Simulation summary

We ran r2SCAN+rVV10 shifted to the HSE06 gap on C13H18N2OS [Cc] and found that its direct absorption onset at α = 1 μm⁻¹ is 4.22 eV, its calculated absorption edge offset above Eg is 0.05 eV, its direct absorption onset at α = 10 μm⁻¹ is 4.30 eV, its direct optical absorption coefficient α at λ = 589 nm is 0.00 per μm and its photovoltaic efficiency limit of a 0.5 μm film from direct optical transitions is 0.0 %. When Sc3Fe [Cmcm] is calculated with r²SCAN, the PDOS(EF) of scandium 3d orbitals per eV per atom of Sc is 0.72 and the PDOS(EF) of iron 3d orbitals per eV per atom of Fe is 0.27. When ScCoPdGa [F-43m] is calculated with r²SCAN, the reflectance trough wavelength is 600 nm and the dip reflectance is 47 %. When MgZr4Co5 [P4/mmm] is calculated with r²SCAN, the saturation magnetisation μ_0M_s is 0.20 T and the spin polarization ratio at the Fermi level is 53 %. When Co4Pt3 [I4/mmm] is calculated with r²SCAN, the spectral width of the indefinite-permittivity range is 0.00 eV and the mean ε2 over 800–2500 nm (interband only, no Drude term) is 49. When SrCuPS4 [I-4] is calculated with r2SCAN+rVV10 shifted to the HSE06 gap, the ordinary refractive index at 589 nm is 2.47 and the refractive index along the c axis at 589 nm is 2.24. When C18H20Cl6N2O2Pt [P-1] is calculated with r2SCAN+rVV10, the C44 is 8.2 GPa, the C55 is 4.9 GPa, the C66 is 4.0 GPa, the C14 is -2.4 GPa, the C15 is -0.3 GPa and the C16 is 0.7 GPa. When Ir2ZrGa [I4/mmm] is calculated with r²SCAN, the zirconium electric field gradient (Vzz) is -2.08 ×10²¹ V/m², the electric field gradient asymmetry η at the zirconium nucleus is 0.00, the magnitude of CQ(Zr) is 8.86 MHz, the max. NQR freq. (Zr) is 2.66 MHz, the gallium electric field gradient (Vzz) is 1.29 ×10²¹ V/m² and the electric field gradient asymmetry η at the gallium nucleus is 0.00. We ran r²SCAN on Sc6AlSn [P4/mmm] and found that its C11 is 103 GPa, its C12 is 52.3 GPa, its C13 is 49.1 GPa, its C33 is 104 GPa, its C44 is 54.0 GPa and its C66 is 55.5 GPa. When Li8La7Ge10 [Cmmm] is calculated with r²SCAN, the dNN(Ge–Ge) is 2.51 angstrom, the dNN(Li–Li) is 2.63 angstrom, the shortest Li–Ge distance is 2.64 angstrom, the shortest La–Ge distance is 3.19 angstrom and the shortest Li–La distance is 3.19 angstrom. When Na3Tl3HgBr8 [R-3m] is calculated with r2SCAN+rVV10, the shortest Hg–Br distance is 2.85 angstrom, the shortest Na–Br distance is 2.95 angstrom and the shortest Tl–Br distance is 3.29 angstrom. We ran r2SCAN+rVV10 on Hg2NbBr5 [I4mm] and found that its V/N is 32 A^3/atom. When Ba2YMoO6 [P2_1/c] is calculated with r2SCAN+U, the Curie point is 16 K, the MFA critical temperature Tc is 26 K, the asymptotic Curie temperature is 26 K and the spin-wave bandwidth is 39 meV. In experiments on Ba2YMoO6 (double perovskite, Fm-3m), the Curie-Weiss temperature is -91 K. When Au5In3 [Cmmm] is calculated with r²SCAN, the calculated band-gap energy (incl. SOC) is 0.00 eV. When LuV6Sn6 [P6/mmm] is calculated with r²SCAN, the ε′(633 nm) is 2.8 and the imaginary dielectric function ε2(633 nm) is 17. We ran r2SCAN+U+rVV10 on Mn2Sb3O5I3 [P-1] and found that its E above hull is 0.0 meV/atom, its theoretical density is 5.19 g/cm³ and its heat of formation with spin-orbit effects included is -1.339 eV atom⁻¹.